Compound & Case & Method & Sb–F nearest-neighbour bond length for charge +2 [Å] & Displacement of Sb from the lattice site in charge state +2 [Å] & Sb–F nearest-neighbour bond length for charge +1 [Å] & Displacement of Sb from the lattice site in charge state +1 [Å] & Sb–F nearest-neighbour bond length for charge 0 [Å] & Displacement of Sb from the lattice site in charge state 0 [Å] \\
\hline
rhombohedral aluminum fluoride & Sb replacing Al & hybrid DFT (HSE06) & 1.87 & 0.00 & 1.99 & 0.00 & 2.11 & 0.13 \\